Calculated properties

PBE gives Pt5TlPb [P4/mmm, No. 123] a mass density of 17.39 g/cm³, an average nearest-neighbor distance ⟨dNN⟩ of 2.838 Å, a lattice parameter along the a axis of 4.034 Å, a length of lattice vector c of 8.140 Å and an average distance from the Tl site to its 12 nearest neighbors of 2.884 Å.